DFT results

We ran SOGGA on a Ga substitutional on Sn in rhombohedral Sn3Au2Pt (R-3c) (substituted fraction x = 1/12) (remark: doubtful: it includes the strain energy of another functional's geometry) and found that its ΔE_sub is 0.16 eV.
When S substituting for O (next to 2 Si) in K2NiF4-type Ca2SiO4 (I4/mmm) (1 in 20) is calculated with r2SCAN+rVV10, the ΔE_sub is 6.63 eV.
We ran LDA on a S substitutional on N (site 2 of 2) in orthorhombic CaSiN2 (Pna21) (substituted fraction x = 1/16) (remark: doubtful: it includes the strain energy of another functional's geometry) and found that its ΔE_sub is 2.88 eV.
When a S substitutional on P in hexagonal Cu3P (substituted fraction x = 1/6) is calculated with r²SCAN (remark: doubtful: this method may have relaxed the cell to another structure than the given one), the ΔE_sub is 0.58 eV.
We ran PET-OMat-S (machine-learned potential) on a Cl substitutional on S in monoclinic Sc4As2SeS (P2/m) (substituted fraction x = 1/4) and found that its ΔE_sub is 0.92 eV.
When K substituting for Ca in Ba2CaTaO6 (C2/m) (1 in 4) is calculated with PBEsol, the ΔE_sub is 6.00 eV.
When a C substitutional on N (site 4 of 4) in orthorhombic Nb2TaN3 (Imm2) (substituted fraction x = 1/12) is calculated with HSE06 (remark: doubtful: it includes the strain energy of another functional's geometry), the ΔE_sub is 1.86 eV.
When a Ge substitutional on C (next to 6 Cr) in trigonal GaCrTaC (P-3m1) (substituted fraction x = 1/8) is calculated with PBEsol, the ΔE_sub is 2.57 eV.
We ran optB86b-vdW on a Zr substitutional on Ta in cubic RuTa3 (Pm-3n) (substituted fraction x = 1/24) (remark: doubtful: it includes the strain energy of another functional's geometry) and found that its ΔE_sub is 0.32 eV.
We ran r²SCAN on a Si substitutional on P (site 1 of 3) in triclinic In3P2As (P1) (substituted fraction x = 1/12) (remark: doubtful) and found that its ΔE_sub is 1.80 eV.
We ran rev-vdW-DF2 on a Ga substitutional on Zn in monoclinic ZnRhCa (C2/m) (substituted fraction x = 1/12) (remark: doubtful: it includes the strain energy of another functional's geometry) and found that its ΔE_sub is -0.43 eV.
We ran r²SCAN on an Ir substitutional on Zn in tetragonal ZnCu2GeTe4 (I-42m) (substituted fraction x = 1/5) (remark: doubtful) and found that its ΔE_sub is 1.86 eV.